compound	system	functional	remark	molecular E_ads, negative for exothermic adsorption [eV]
methylated a-SiO2 (SiOCH model) with 2.8 Si-CH3 and 1.4 OH per nm²	1,3-dimethylimidazol-2-ylidene adsorbed, 1.45 nm² supercell	optB88-vdW//r²SCAN+rVV10	not checked against measurements; one patch of a glass that a learned potential made; the slab may have a lower form	-1.44